## InGaZnO4 (indium gallium zinc oxide) (space group P2/m), W_Ga, ordered cation sublattice, most stable configuration taken separately for each charge state
HSE06 hybrid DFT results
remark: not checked against measurements
defect relaxation volume in charge state +3 at EF = E_VBM: 16.9 Å³
relaxation volume in charge state +3 with the Fermi level at the conduction band minimum: 28.0 Å³
slope of defect formation energy vs. (001) biaxial tensile strain, charge state +3, Fermi level at VBM: 103 meV/%
rate of change of formation energy with axial tensile strain, stress applied along [100] only, charge +3, electron chemical potential at the valence band maximum: 1 meV/%